DFT results

orthorhombic Ag<sub>4</sub>BaCa<sub>2</sub> (space group #71) was studied in r2SCAN, where its resistivity times mean free path along worst axis equals 27.1 ×10⁻¹⁶ Ω m². Within r2SCAN, the 151Eu Mössbauer spectrum of cubic EuO<sub>4</sub>Sc<sub>2</sub> (space group #227) is found to have an isomer shift against EuF3 (Eu) of -8.0 mm/s and a quadrupole coupling (Eu) of 0.00 mm/s. Within r2SCAN, orthorhombic HfS<sub>5</sub>Tb<sub>2</sub> (space group #62) is found to have a bulk modulus of 93 GPa. orthorhombic AlPtYZn<sub>2</sub> (space group #44) was studied in r2SCAN, where its resistivity times mean free path along worst axis equals 12.8 ×10⁻¹⁶ Ω m². tetragonal AgPd<sub>3</sub>Sn<sub>4</sub>Sr<sub>2</sub> (space group #115) was studied in r2SCAN, where its density equals 7.55 g/cm³. Within r2SCAN, Er4Si2O7S3 (space group I41/amd) (remark: 4f levels left out) is found to have an energy above hull of 4 meV/atom and a density of 6.88 g/cm³. Measurements on Er4Si2O7S3 (I41/amd) find a density of 6.813 g/cm³ (tetragonal, from X-ray lattice parameters). tetragonal Ca<sub>4</sub>Hg<sub>3</sub>Sb (space group #139) was studied in r2SCAN, where its interband ε2 (3 eV) equals 7.1 and its interband ε2 (5 eV) equals 4.6. tetragonal CuIrRh<sub>2</sub>Y<sub>4</sub> (space group #123) was studied in r2SCAN, where its colour CIELAB (L*) equals 72, its colour CIELAB (a*) equals 9, its colour CIELAB (b*) equals 6 and its colour CIELAB (C*) equals 11.